DFT results

formula  space group  system  theory  calculated band gap [eV]
YRuSi  P4/nmm, tetragonal  -  HSE06  0.0
InGa2P2Sb  Imm2  -  mTASK  1.0
SrNi3O4  Pm-3n, cubic  -  AM05  0.0
Ru2RhCo3(11-20) surface  P3m1, trigonal  7.9 Å slab  HSE06  0.0